With DFT-LDA, we obtain for Ga2B5N6P (R3m) a D(E) averaged from about 0.4 eV below to about 0.4 eV above EF of 0.044 states/eV per atom.
Calculations on LiNbO3-type zinc metastannate (R3c, no. 161) with r2SCAN meta-GGA yield an εs of 16.
With MACE-MPA-0 (machine-learned potential), we obtain for monoclinic Cu₅Sn (P2/m, no. 10) a volume of 14 Å³/atom.
With r2SCAN meta-GGA, we obtain for monoclinic Hf₂ZrTe₃H₆ (Cm, no. 8) a lowest optical phonon frequency at Γ (imaginary shown as negative) of 111.5 cm^-1.
Calculations on orthorhombic ZrNi₅ (Cmmm, no. 65) (+1.6% uniaxial strain along [010]) with PET-OMAD-S (machine-learned potential) yield an E_strained − E_unstrained of 1.411 meV atom⁻¹ and a longitudinal stress in uniaxial tension (+) or compression (−) of 2.403 GPa.
With r2SCAN+rVV10, we obtain for orthorhombic ZrTaSi₂Te₂ (Imma, no. 74) a computed Eg of 0.0 eV.
With DFT (PBEsol), we obtain for SrCuPtSn2 (I-4m2) (on the lattice of SrCuPtGe2) a c-axis resistivity scaling figure of merit (ρ0λ) of 10.89 10⁻¹⁶ Ω m².
Calculations on monoclinic HfSnS₃Se (Cm, no. 8) with r2SCAN+D3(BJ) yield an average of the 6 shortest interatomic distances from the Sn site of 2.624 Å.
Calculations on cubic FrCdCl₃ (Pm-3m, no. 221) (+0.75% shear strain between [110] and [001]) with r2SCAN meta-GGA yield an E_strained − E_unstrained of 0.084 meV atom⁻¹ and a stress in shear of 0.121 GPa.
Calculations on NiSn4 (I4/mmm) with MACE-MPA-0 (machine-learned potential) yield a volume of 24 Å³/atom.
Calculations on orthorhombic In₃AlP₂Sb₂ (Pmm2, no. 25) with HSE06 hybrid DFT (remark: doubtful: it includes the strain energy of another functional's geometry) yield a ΔHf of -0.3 eV per atom.
Calculations on rhombohedral Al₇P₄As₂Sb (R3m, no. 160) with PET-OMat-S (machine-learned potential) yield a ΔHf of -0.5 eV per atom.
With r2SCAN meta-GGA, we obtain for Bi2TeS3 (P1) a compression modulus of 17 GPa.
Calculations on rhombohedral BiInTe₂ (R-3m, no. 166) with PET-OMAD-S (machine-learned potential) yield a C44 of 35.10 GPa, a Poisson's ratio (Hill) of 0.295, an isotropic aggregate VP of 2.817 km/s, a S-wave velocity of the polycrystalline material of 1.519 km/s and a θD^el of 159.4 K.
Calculations on tetragonal SrCaW₂O₈ (I-4, no. 82) with AM05 yield a hole effective mass (harmonic mean over directions) of 2.354 m_0.
With DFT (PBEsol), we obtain for orthorhombic W₂RuPt (Cmmm, no. 65) (remark: without LO-TO splitting) a highest Γ-point phonon frequency of 224 cm^-1.